At the DD-PBE0 on HSE06 geometries level, the Hf(Al)-Va(N) complex in AlN (charge -1, spin 1/2, about C1 symmetry, nucleus: Al with 3 N at 1.92 to 1.95 Å, 2.76 Å from the atom with the most spin) shows a quadrupole coupling eQVzz/h of ²⁷Al of -8.68 MHz and a net spin on the atom (in its Voronoi cell) of 0.052 electrons.